Simulation summary

Task: estimate the r2SCAN result for Hf3AlLaSr5Ge2O18 (Cm).
Answer: density 7.09 g/cm³, energy above competing phases 20 meV/atom and cohesive energy 6.40 eV/atom

Task: estimate the r2SCAN+U result for W12Y11SiO48 (P1).
Answer: density 7.11 g/cm³ and energy above competing phases 89 meV/atom